Computed values

When Si migration by the vacancy mechanism in HfN (Fm-3m) (on N's site, paired with a vacancy of N) is calculated with RPBE on r2SCAN geometries (remark: not checked against measurements), the binding energy of the solute–vacancy pair (positive values mean binding) is 0.20 eV.

We ran PBEsol on r2SCAN geometries on substitutional Ag on the Ta site (Ag_Ta) in Ta2C (P-3m1) (remark: not checked against measurements) and found that its Ag impurity formation energy, referenced to bulk Ag and bulk Ta is 3.88 eV.

When the gas-phase dissociative ionization e⁻ + As(OMe)3 → As(OMe)2⁺ + OCH3 + 2 e⁻ is calculated with B2GP-PLYP-D3(BJ)//ωB97X-D3(BJ) (remark: not checked against measurements), the thermodynamic threshold energy at 0 K is 10.17 eV.

We ran r2SCAN-D4//ωB97X-D3(BJ) on gaseous CoH(CO)2 (name: dicarbonylhydridocobalt) (remark: the singlet is spin-contaminated, so the true gap may differ much) and found that its Eel(S = 0) − Eel(S = 1) is 0.23 eV.

When a surface Co atom (bonded to 9 Co, and to O of the adsorbate; 0.2 Å above the adsorbate-free surface's top heavy atom; one of 6 alike) beside reacted MeSO3H (split into CH3O2S (on Co) and OH (on Co)) on Co(0001) (clean surface) (adsorbate coverage of 1.19 per nm²) is calculated with r2SCAN+rVV10 (remark: other products may be lower), the shortest Co–Co bond is 2.46 Å, the largest bonded Co–Co distance is 2.52 Å and the Co–O bond length to the adsorbate is 2.19 Å.

When the etch step *Hf + *OH + HCl(g) + H2O(g) → *Hf-Cl + H2O(g) + H2O(g) (HCl turning OH into H2O, with H2O as the proton's relay) on hydroxylated monoclinic HfO2(001), with 7.6 bridging OH per nm² (in-plane supercell area: 1.06 nm2) is calculated with ωB97M-V//r2SCAN+rVV10 (remark: not checked against measurements; a better way to the gas may need less), the total desorption energy of both gaseous products is 2.01 eV.

We ran ωB97M-V//ωB97X-D3(BJ) on the breakup of free AuCl(NH3)⁻ (a cluster of weakly interacting fragments) into the AuCl⁻ anion and neutral NH3 (remark: not checked against measurements) and found that its energy change on dissociation at 0 K is 0.28 eV.

When wurtzite GaN doped with 8.33% Y on the cation sites ((0001) epitaxial film, biaxial strain of 0%, alloy modelled by one Ga44Y4N48 SQS, spatially uniform P reversal passing through hexagonal BN-like layers) is calculated with DFT (LDA) (remark: not checked against measurements), the barrier height for polarization switching is 505.9 meV per formula unit and the energy of the switched state relative to the initial state, with the dopant sites unchanged is 0.3 meV per formula unit.

When substitutional Bi on the B site (Bi_B) in h-BN is calculated with DD-RSH-CAM (remark: spin-orbit coupling matters here, and is left out), the (+/0) CTL above the VBM is 0.76 eV, the (+/0) CTL below the CBM is 5.97 eV, the (0/2-) CTL above the VBM is 5.67 eV and the (0/2-) CTL below the CBM is 1.06 eV.

When Sc2Pt3Si2 (Pbam) (r2SCAN structure, axes c < a < b) is calculated with DFT (r2SCAN), the mean Fermi velocity vF is 3.78 ×10⁵ m/s.

When substitutional Co on the Ga site (Co_Ga) in monoclinic Ga2O3 (charge +1, spin 1/2, on the Ga site with 6 O at a mean 2.00 Å, about Cs symmetry, nucleus: Ga with 4 O at 1.82 to 1.90 Å, 3.3 Å from the atom with the most spin) is calculated with hybrid DFT (HSE06) (remark: the isotropic part lacks core polarization), the gallium-69 hyperfine parameter along the principal axis of weakest coupling is 10.7 MHz, the gallium-69 hyperfine parameter along the principal axis of second-strongest coupling is 10.8 MHz and the ⁶⁹Ga A-tensor eigenvalue of largest magnitude is 16.1 MHz.

When substitutional As on the N site (As_N) in wurtzite GaN (charge +1, spin 1/2, about C1 symmetry, nucleus: Ga with 4 N at 1.96 to 1.97 Å, 3.27 Å from the atom with the most spin) is calculated with r2SCAN on HSE06 geometries (remark: the sign means little, as η is near 1), the ⁶⁹Ga nuclear quadrupole coupling eQV_zz/h is -3.73 MHz.

We ran PBE0-D3(BJ)/SMD//B3LYP-D4 on HF + Si(SiH3)2(OSiH3)2 → SiF(SiH3)(OSiH3)2 + SiH4 (in water) (1 M in pure H2O, no dissociation, no explicit solvent waters) (remark: checked against only a few measurements; the continuum hydrates HF too weakly) and found that its ΔG_rxn at 25 °C is -139.7 kJ mol⁻¹.

We ran PW6B95-D3(BJ)//ωB97X-D3(BJ) on the encounter complex for gas-phase conversion of PtF6 and Si2H6 into PtHF5 and SiH3SiH2F by ligand exchange (multiplicity = 3) (remark: not checked against measurements; strong spin-orbit coupling is left out) and found that its ΔH(298 K) relative to separated reactants is -237.2 kJ mol⁻¹.

We ran DFT (r2SCAN) on a Ga atom (bonded to 4 O; 2.87 Å from the defect) at interstitial H (charge +1; as a hydroxyl; nearest metals Zn at 2.5 Å, In at 2.6 Å, In at 2.6 Å, In at 2.7 Å and Ga at 2.9 Å) in InGaZnO4 (amorphous, low density, 5.53 g/cm³) (remark: not checked against measurements; a learned potential made the glass; without the cell's charged background, about 0.2 eV higher per unit of positive charge; with the core hole its sign may differ) and found that its initial-state contribution to the Ga 1s binding energy shift from the average over Ga atoms in the defect-free film is -0.19 eV and its defect-induced initial-state shift in the Ga 1s binding energy of the same atom is 0.27 eV.

We ran LAK ΔSCF on r2SCAN geometries on a Ga atom (neighbours O at 1.84, 1.84, 1.86 and 1.90 Å; nearest metal Ga at 3.05 Å) in amorphous In-Ga-Zn-O (In:Ga:Zn = 1:3:6) (quenched, defect-free, sample ID 3) (remark: not checked against measurements; a learned potential made the glass) and found that its Ga 2p core-level binding energy shift relative to the Ga average in the defect-free film is -0.13 eV.